First-principles data

* diamond cubic Si [Fd-3m], vacancy of Si next to interstitial H, charge -1, spin 1, about C3v symmetry, nucleus: Si with 4 Si at 2.36 to 2.37 Å, 2.37 Å from the atom with the most spin, mean of 6 alike: DD-PBE0 on HSE06 geometries (remark: the ground state is unsure; the isotropic part lacks core polarization) A_iso(²⁹Si) -10.1 MHz, anisotropic HF interaction constant b for ²⁹Si (defined by A∥ = a + 2b) -2.23 MHz